DFT results

With HSE06-D3(BJ)//r2SCAN+rVV10, we obtain for the reaction O-H* + MoO2Cl2 → O-MoO2Cl* + HCl at a full inhibitor layer of 3-hexyne (bound by hexyne + H* → C6H11*; 2.8 per nm²), less one molecule per cell, on OH-covered wurtzite CoO(0001) (5.7 bridging OH/nm²) as a model for the native oxide on Co (lateral cell area: 1.40 nm²) (remark: not checked against measurements; other bonds change too) a ΔE_rxn (separated reactants → adsorbed products) of -1.72 eV and a net reaction energy with reactants and products at infinite separation of -1.78 eV. Calculations on the reaction Zr(NMe2)4 → C8H23N4Zr* + H* (by C-H scission; Zr(NMe2)4 = tetrakis(dimethylamido)zirconium) on disordered RuO2 layer on Ru(0001), with 3.8 OH per nm² (a model of ruthenium's native oxide) (1.57 nm² cell, gas at 10 Pa) with transition-state theory on optB88-vdW//r2SCAN+rVV10 (remark: r2SCAN+rVV10 missed its lab check on sticking probabilities; includes a change of the surface's moments; includes a rearrangement of the surface; its electronic state is in doubt; one patch of a glass that a learned potential made; the product can fall back, so it assumes a further step that takes 1 s; with estimated vibrations) yield a log10 of the net rate per site in s⁻¹ at 150 °C, for this reaction in the absence of competing ones of -4.2, a log10 of the net rate per site in s⁻¹ at 250 °C, for this reaction in the absence of competing ones of -1.0, a log10 of the net rate per site in s⁻¹ at 350 °C, for this reaction in the absence of competing ones of 0.4 and a log10 of the net rate per site in s⁻¹ at 450 °C, for this reaction in the absence of competing ones of 0.4. Calculations on bis(ethylcyclopentadienyl)ruthenium adsorbed on a full inhibitor layer of pinacolborane (bound by HBpin + H* → BC6H12O2* + H2; 1.7 per nm²) on a-Si3N4 surface bearing 4.3 NH2 groups and 4.3 NH groups per nm² (1.16 nm² supercell, gas pressure 10 Pa) with transition-state theory on rev-vdW-DF2//r2SCAN+rVV10 (remark: not checked against measurements; one patch of a glass that a learned potential made; the slab has a lower form; with estimated vibrations) yield a log10(equilibrium coverage) of the molecularly adsorbed species at 250 °C, as a fraction of sites and with reactions neglected of -9.0. Calculations on the reaction [C4H12NSi]* + Ru(cymene)(chd) → [C4H12NSi]Ru(cymene)* + chd (Ru(cymene)(chd) = (1,3-cyclohexadiene)(p-cymene)ruthenium) at a full inhibitor layer of bis(dimethylamino)dimethylsilane (bound by SiMe2(NMe2)2 + H* → SiC4H12N* + C2H7N; 2.1 per nm²) on a-SiO2 with a surface OH coverage of 4.1 per nm² (1.45 nm² supercell, gas pressure 10 Pa) with transition-state theory on r2SCAN+rVV10 (remark: not checked against measurements; a spectator ligand has slipped on or left its metal; no saddle was found; one patch of a glass that a learned potential made; the products lie above the transition state; the slab has a lower form; with estimated vibrations) yield a log10 of the net rate per site in s⁻¹ at 150 °C, for this reaction in the absence of competing ones of -29.7, a log10 of the net rate per site in s⁻¹ at 250 °C, for this reaction in the absence of competing ones of -23.7 and a log10 of the net rate per site in s⁻¹ at 350 °C, for this reaction in the absence of competing ones of -19.7.